a-InGaZnO4, Ga atom (bonded to 4 O at 1.83 to 1.86 Å) (the lower in coupling of 2 such), non-defective cell, melt-quench realization 1 by r2SCAN (remark: such values missed their lab check; a learned potential made the glass) → C_Q(⁷¹Ga) -10.3 MHz, electric field gradient asymmetry parameter 0.89